With r2SCAN+rVV10, we obtain for a free-standing β-Ga2O3 (010) slab (C2/m phase) with 10 cation layers (indexed on a 12.2 × 3.0 × 5.8 Å cell, with 2 × (O replaced by 2 Cl) on each face per 69 Å² cell) (remark: not checked against measurements) an ECN of cation layer 1 from each surface, averaged over the two sides of 4.0, an ECN of cation layer 2 from each surface, averaged over the two sides of 4.6, an ECN of cation layer 3 from each surface, averaged over the two sides of 4.8, an ECN of cation layer 4 from each surface, averaged over the two sides of 4.9 and an ECN of cation layer 5 from each surface, averaged over the two sides of 4.9.

With r2SCAN+rVV10, we obtain for a c-ZrO2 (111) slab in vacuum (Fm-3m, 5 cation layers) (at +3% biaxial strain, bare, held to its symmetry) (remark: not checked against measurements; keeps its phase only while its symmetry is held) an ECN of cation layer 1 from each surface, averaged over the two sides of 6.8, an ECN of cation layer 2 from each surface, averaged over the two sides of 7.8 and an ECN of cation layer 3 from each surface, averaged over the two sides of 7.9.